Calculated properties

[a learned potential (on structures that it relaxed and DFT didn't)] CuS2 in Pnnm, ion: Cu, by: vacancy, directions: 1: migration barrier for Cu by vacancies along the easiest path, by a learned potential = 1.06 eV